CrIrGa2 [Fm-3m], (110) surface, 4.3 Å film by DFT (r2SCAN) => density of states within about 0.2 eV of the Fermi energy 0.597 states/eV per atom, spin polarization around the Fermi energy 10.63 %, largest single-site spin moment (m_max) 3.771 μ_B
Mn3Fe, (0001) film, ~12 Å slab cut parallel to {0001} of the hexagonal parent structure, with Co occupying the outermost Fe sites by DFT (r2SCAN) => density of states within about 0.2 eV of the Fermi energy 1.166 states/eV per atom
Hf2VC3 [I4/mmm], (001) surface, 13.3 Å thick film by optB88-vdW => density of states within about 0.2 eV of the Fermi energy 0.330 states/eV per atom
Ta5Nb4Pt [P4/mmm], (101) surface, 9.6 Å thick film by OFR2 => density of states within about 0.2 eV of the Fermi energy 0.987 states/eV per atom
MgCuP [P-62m], (10-10) surface, 21.7 Å thick film by DFT-PBEsol (remark: doubtful) => density of states within about 0.2 eV of the Fermi energy 0.113 states/eV per atom
Pd3Se [Cmcm], (100) surface, 7.7 Å thick film by TM => density of states within about 0.2 eV of the Fermi energy 0.597 states/eV per atom
HfAuCuIn [F-43m], (110) surface, 6.9 Å thick film by hybrid DFT (HSE06) => density of states within about 0.2 eV of the Fermi energy 0.540 states/eV per atom
MgHf2C [R-3m] by r2SCAN-L => density of states within about 0.2 eV of the Fermi energy 0.463 states/eV per atom, mean Fermi velocity ⟨v_F⟩ 3.750 10⁵ m/s
β-Cr2N [P-31m] by optPBE-vdW => density of states within about 0.2 eV of the Fermi energy 1.041 states/eV per atom
orthorhombic CrB, (100) surface, 8.7 Å thick film by DFT-PBEsol => density of states within about 0.2 eV of the Fermi energy 0.800 states/eV per atom
Pt7Ni2 [P-31m] by r2SCAN+rVV10 => density of states within about 0.2 eV of the Fermi energy 0.873 states/eV per atom, spin polarization around the Fermi energy -24.19 %, largest single-site spin moment (m_max) 1.224 μ_B
TaNiSi [R-3m], (10-11) surface, 6.6 Å thick film by HSEsol => density of states within about 0.2 eV of the Fermi energy 0.577 states/eV per atom